Simulation summary

NZP-type RbTi2(PO4)3
functional: optB88-vdW
G_iso: 57.8 GPa
isotropic modulus of elasticity E: 149 GPa
isotropic Poisson's ratio: 0.290
c11: 164 GPa
c12: 67.0 GPa
c13: 102 GPa

MnV2O4 in Fd-3m
functional: BEEF-vdW
G_iso: 29.4 GPa
isotropic modulus of elasticity E: 83.1 GPa
isotropic Poisson's ratio: 0.413
c11: 182 GPa
c12: 149 GPa
c13: 149 GPa